First-principles data

Calculations on *MoO2Cl2 → *MoO2Cl + *Cl on Mo(110) predosed with hydrogen to 10.7 atoms nm⁻² (1.12 nm² cell) with r2SCAN+rVV10//rev-vdW-DF2 (remark: the same calculation in rev-vdW-DF2 missed its lab check on clean surfaces' barriers) yield an energy of the transition state relative to the gas-phase reactant of -3.98 eV and an energy of the transition state less that on the clean surface, both relative to the gas of 1.07 eV.

Calculations on the reaction Ru(tmm)(CO)3* → Ru(CH2C(CH)CH2)(CO)3* + H* on Ru(0001) precovered with 7.5 NH per nm² (1.59 nm² cell, tmm: trimethylenemethane) with RPBE//rev-vdW-DF2 yield an energy of the transition state relative to the gas-phase reactant of 0.82 eV and an energy of the transition state less that on the clean surface, both relative to the gas of 1.30 eV.

Calculations on the reaction Rh(acac)(cod)* → Rh(CH3C(O)CHC(CH2)O)(cod)* + H* on Rh(111) precovered with 3.8 NH per nm² (1.57 nm² cell, acac: acetylacetonate, cod: 1,5-cyclooctadiene) with rev-vdW-DF2 (remark: this method missed its lab check on clean surfaces' barriers; the barrier may be too high, as the path starts above the reactants' lowest state; any barrier to entering the layer is left out) yield an energy of the transition state relative to the gas-phase reactant of -1.17 eV.